DFT results

Task: estimate the r²SCAN result for Sc5ZrPt4 (P4/mmm).
Answer: average Sc Bader charge 1.57 e, average Zr Bader charge -0.73 e and average Pt Bader charge -1.78 e